Calculated properties

When AgBi3 (Imm2) is calculated with r2SCAN+rVV10, the plasma frequency along a is 7.05 eV, the plasma frequency along b is 4.88 eV, the plasma frequency along c is 5.67 eV and the highest plasma frequency of any direction is 7.05 eV.
We ran r²SCAN on TiCu2H3 (P4/nmm) and found that its bulk modulus is 138 GPa.
When Sc₃TiN₄ (Cmmm) is calculated with G0W0@r2SCAN, the lifetime of electrons at 2 eV by G0W0 is 3.3 fs, the inelastic mean free path of electrons at 2 eV by G0W0 is 1.1 nm, the inelastic mean free path of electrons at 5 eV by G0W0 is 0.6 nm, the lifetime of holes at 2 eV by G0W0 is 25.7 fs and the inelastic mean free path of holes at 2 eV by G0W0 is 12.3 nm.
We ran r2SCAN+rVV10 on ordered InAs₀.₂₅P₀.₇₅ (P-43m) and found that its density is 4.98 g/cm³, its energy above competing phases is 4 meV/atom and its cohesive energy is 3.38 eV/atom.